First-principles data

interstitial O in amorphous Ga-Zn oxide (Ga:Zn = 1:5); HSE06 (relaxed in HSE06) (remark: a learned potential made the glass; not checked against measurements, and a related check on crystals missed); σ[ε(0/-2)], site-to-site: 0.11 eV; σ[ε(0/-1)], site-to-site: 0.29 eV; σ[ε(-1/-2)], site-to-site: 0.24 eV; standard deviation across defect sites of the 0/-2 thermodynamic transition level measured from the valence band edge: 0.11 eV; standard deviation across defect sites of the 0/-1 thermodynamic transition level measured from the valence band edge: 0.29 eV; standard deviation across defect sites of the -1/-2 thermodynamic transition level measured from the valence band edge: 0.24 eV
low quartz (silicon dioxide), Cu interstitial, charge +2, spin 1/2, about C1 symmetry, nucleus: Si with 4 O at 1.57 to 1.69 Å, 2.76 Å from the atom with the most spin, the lower in isotropic coupling's size of 2 such; DFT-HSE06; Voronoi spin population of the atom: -0.001 electrons; d-orbital spin population in the atom's PAW sphere: -0.001 electrons
flat, uncovered (101) face of NiSi in the MnP structure, ending in a layer of Ni atoms, termination with the outermost layer 0.21 Å above the (Si) layer beneath it, primitive surface unit cell; DFT-r2SCAN; first-to-second-layer spacing relaxation, Δd12 (contraction negative): -86.5 %
gas-phase dissociative ionization e⁻ + PCl2(SMe) → PCl(SMe) + Cl⁺ + 2 e⁻; PBE0-D3(BJ)//ωB97X-D3(BJ) (remark: not checked against measurements); thermochemical threshold Eth(0 K): 16.26 eV
gaseous As(OEt)3, name: triethoxyarsine; ωB97M-V//ωB97X-D3(BJ) (remark: not checked against measurements); first vertical ionization energy: 9.41 eV; IE_ad: 8.72 eV
ruthenium monoaluminide in No. 221, free-standing 1.05 nm thick (110) film, thickness: 5 atomic layers, top-side adsorbate: ordered Cl at 7.9 atoms/nm², temperature: 300 K, transport direction: [1-10]; DFT-r2SCAN (remark: not checked against measurements; magnetic here, unlike the bulk, perhaps spuriously; functionals differ widely on its moments; the adsorbed atoms are so close that they probably repel and overlap); ballistic conductance per unit width at E − EF = -0.2 eV: 12.2 G₀/nm; ballistic conductance per unit width at E − EF = -0.1 eV: 11.2 G₀/nm; ballistic conductance per unit width at E − EF = +0.1 eV: 8.62 G₀/nm; ballistic conductance per unit width at E − EF = +0.2 eV: 7.02 G₀/nm
the reaction CHNH* → CH* + NH* on Ru/Si-terminated CsCl-type RuSi(110); rev-vdW-DF2 (remark: not checked against measurements); reaction energy relative to isolated adsorbed species, without coadsorbate interactions: -0.11 eV
OSG (SiCOH) with a Si-CH₂-Si to Si-O-Si ratio of 1:3 (Si₃₂C₁₆O₄₈H₃₂ cell), one Ne atom, site: bottleneck of one cell, ring atoms: 8 Si, 2 C, 6 O, center to nearest atom of undisturbed glass: 1.51 Å, closest contact: Ne–H 2.34 Å; transition-state theory on r2SCAN+rVV10 (remark: not checked against measurements; the glass is a bond-switching model; uncertain by an order of magnitude or more; a real film may be far more permeable); base-10 logarithm of the gas permeability of that cell in mol/(m·s·Pa) at 25 °C in the dilute limit: -16.4; base-10 logarithm of the gas permeability of that cell in mol/(m·s·Pa) at 200 °C in the dilute limit: -15.2; base-10 logarithm of the gas permeability of that cell in mol/(m·s·Pa) at 400 °C in the dilute limit: -14.6
amorphous In-Ga-Zn oxide (In:Ga:Zn = 2:2:1), Ga atom (bonded to 4 O at 1.83 to 1.86 Å), defect-free, quenched sample 1; DFT-r2SCAN (remark: such values missed their lab check; a learned potential made the glass); quadrupole interaction constant C_Q of the ⁷¹Ga nucleus: -13.4 MHz; electric-field-gradient (EFG) asymmetry η: 0.88
oxygen vacancy close to the interface between amorphous Al₂O₃ and (-201) β-Ga₂O₃, z = 5.4 Å into a-Al₂O₃ (z = 0 at interface 2), bonding neighbors: 3 Al; DFT-HSE06 (remark: one site in one model; one charge is only metastable; not converged with the cell's size; a lower structure may be missing; this method missed its lab check; includes rebonding); ΔQ (+2/0): 15.7 amu^½ Å
the gas-phase reaction Y(dmae)3 → Y(dmae)2 + dmae, dmae: 2-dimethylaminoethoxo; ωB97M(2)//PBE0-D3(BJ) (remark: not checked against measurements; the functionals disagree widely); bond dissociation energy at 298 K (as an enthalpy): 535.2 kJ mol⁻¹
(Mg, Ti)-codoped w-GaN with Mg on 8.33% and Ti on 8.33% of cation sites, zero pressure, one Ga₄₀Mg₄Ti₄N₄₈ SQS; r2SCAN+rVV10 (remark: not checked against measurements); c-axis longitudinal acoustic velocity with piezoelectric stiffening: 7.88 km/s
*RhCl(CO)₂ → *Rh(CO)₂ + *Cl on CO*-precovered Rh(111), 7.9 CO* nm⁻², surface cell area 1.01 nm²; RPBE//rev-vdW-DF2 (remark: the barrier may be too high, as the path starts above the reactants' lowest state; the layer rearranges into a higher form than its reference, and a lower one may exist); transition-state energy relative to that on the clean surface, both referenced to the gas phase: 2.02 eV
polar orthorhombic (Pca21) ZrO₂ with Ba on 3.12% of the cation sites and compensating vacancies on 1.56% of the O sites, ε = -2% (biaxial), (111) film, Zr₃₁BaO₆₃ SQS supercell, uniform P reversal, oxygen moving across the cation planes via a Pbcm structure; DFT (LDA) (remark: not checked against measurements); energy barrier to polarisation reversal, ΔEb: 109.8 meV per formula unit; E_reversed − E_initial (dopants fixed in place): -5.8 meV per formula unit; half the switched polarization along c: 60.7 μC cm⁻²
gas-phase ligand exchange Ir(MeCp)(chd) + AlCl3 → Ir(chd)Cl + Al(MeCp)Cl2, chd: 1,3-cyclohexadiene; r2SCAN-D4//ωB97X-D3(BJ) (remark: not checked against measurements); TS enthalpy at 298 K relative to separated reactants (singlet pathway, step 1 of 2): 2.2 kJ mol⁻¹
pair of neutral Ca and Lu atoms in vacuum, spin-polarized (unrestricted), lowest state found; scalar-relativistic Hartree-Fock (remark: unlike r2SCAN's); net number of unpaired electrons at 0.45 Å: 3; net number of unpaired electrons at 0.5 Å: 3; net number of unpaired electrons at 0.8 Å: 3; net number of unpaired electrons at 0.9 Å: 3; net number of unpaired electrons at 1 Å: 5; net number of unpaired electrons at 1.1 Å: 3
a-InGaZnO₄ cooled at a rate of 270 × 10¹² K/s, H atom (neighbours Zn at 1.68 Å (which has 4 O), Zn at 1.70 Å (4 O); nearest O at 2.40 and 2.42 Å) at interstitial H (charge 0; as H on metal; nearest metals Zn at 1.7 Å, Zn at 1.7 Å, Zn at 2.6 Å, Zn at 2.7 Å and Zn at 3.0 Å); DFT-r2SCAN (remark: a learned potential made the glass; this form is never the stable one in HSE06); A_iso(¹H): 527 MHz; principal hyperfine parameter Aii of ¹H (smallest in magnitude): 526 MHz; second-strongest principal hyperfine coupling to the hydrogen-1 nucleus: 527 MHz; principal value of A(¹H) with the largest magnitude: 528 MHz
CH₃CH₂I on the (111) surface of copper; detailed balance with unit sticking on r2SCAN+rVV10//rev-vdW-DF2 (remark: the same calculation in rev-vdW-DF2 missed its lab check on binding energies); log10(k_des/s⁻¹) at 200 °C: 7.2; log10(k_des/s⁻¹) at 300 °C: 8.7; log10(k_des/s⁻¹) at 400 °C: 9.7
gas-phase Cl⁻ elimination from C₂H₅Cl⁻ (a complex of weakly interacting fragments) to form C₂H₅, parent molecule: chloroethane; ωB97M-V//ωB97X-D3(BJ) (remark: not checked against measurements); energy of dissociation at 0 K: 0.19 eV
H-terminated Si₀.₅Ge₀.₅(100)-(2×1) (one H per dimer atom), N atom (in C6H18N3Zr; bonded to 2 C and Zr; one of 3 alike) of the adsorbed product of the step Si-H* + Zr(NMe2)4 → Si-Zr(NMe2)3* + HNMe2, coverage 0.82 × 10¹⁴ cm⁻²; r2SCAN ΔSCF on r2SCAN+rVV10 geometries (remark: not checked against measurements; one random arrangement of the alloy; the product may have lower forms); ΔBE(N 1s) relative to N bound to 2 C and Zr in Zr(NMe2)4(g): 0.01 eV; N 1s core-level shift in the initial-state approximation, referenced to N with 2 C and one Zr as bonded neighbors in gaseous Zr[N(CH3)2]4: 1.34 eV; final-state (screening) part of the N 1s shift (relative to N bonded to 2 C and Zr in gaseous Zr(NMe2)4): -1.33 eV
unfunctionalized TiN(100), ordered monolayer of the thiol C4H10S (R-SH → RS* + ½ H2, R = butyl), 2-molecule cell, 4.48 molecules/nm²; r2SCAN+rVV10 on rev-vdW-DF2 geometries (remark: not checked against measurements); reaction energy per molecule relative to the uncoated surface and gas-phase molecules (negative = favorable): -1.57 eV; substrate workfunction (WF) before SAM deposition: 2.78 eV
ferroelectric Pca2_1 Hf₀.₅Zr₀.₅O₂(001) film sandwiched between W(110) electrodes under short-circuit conditions, 8 cation planes thick, ordered alloy, bcc W strained to fit the film, abrupt single-domain model, polarization counted from cubic fluorite, with W in place of all the outermost cations and 1 O added for each outermost cation at its top interface, polarized toward the top interface; PBEsol with a finer k-mesh on r2SCAN+rVV10 geometries (remark: the same calculation in HSE06 missed its lab check); Schottky barrier for electrons ΦBn (P away from the contact): 1.33 eV; Φn (P pointing toward the interface): 1.14 eV; hole Schottky barrier height with polarization pointing away from the interface: 2.71 eV; hole barrier height for polarization directed toward the interface: 2.90 eV
one excess H2O in molecular or dissociated (2 OH) form in a-InGaZnO (In/Ga/Zn = 1/4/1), charge 0, as two hydroxyls, with O bonded to Ga at 1.97 Å, In at 2.19 Å, and O bonded to Ga at 1.97 Å, Ga at 2.04 Å, Zn at 2.44 Å; DFT-r2SCAN (remark: a learned potential made the glass); ω_max of the defect (harmonic, host fixed): 3719 cm^-1; mean Bader atomic charge QB of the specified O atoms: -1.29 e
the reaction Mo(C2H5)Cl3* → Mo(C2H4)Cl3* + H* on Mo(110); rev-vdW-DF2 (remark: this method missed its lab check; a bond is so stretched that an adsorbate may be little more than its pieces); activation barrier relative to the adsorbed reactant: 0.59 eV